Within one-shot HSE06 on r2SCAN+rVV10 orbitals and geometries, a free-standing (0001) film of 7 cation layers cut from α (corundum, R-3c) Al2O3 (indexed on a 4.8 × 4.8 × 13.0 Å cell, 2×2 cell, bare, doped with 1 Sc for Al per 78 Å² cell, dopants in the second cation layer) (remark: not checked against measurements; the k-mesh can miss a band edge) is found to have an ionization potential (IP) at the face nearest the dopants of 7.35 eV, an IE (face away from the dopants) of 7.47 eV, an electron affinity of the surface near the dopants of 1.19 eV, an E_EA at the face opposite the dopant side of 1.31 eV and a calculated band gap (counting any surface states) of 6.16 eV.

an O vacancy near the interface of amorphous Al2O3 on bixbyite In2O3(001) (3.1 Å into the amorphous Al2O3 from interface 2, at a site bonded to 3 Al, Fermi level at the VBM of bixbyite In2O3, against O2 molecules) was studied in r²SCAN (remark: one site in one model; not checked against measurements), where its formation energy, charge state +1 equals 3.91 eV and its formation energy, charge state 0 equals 6.44 eV.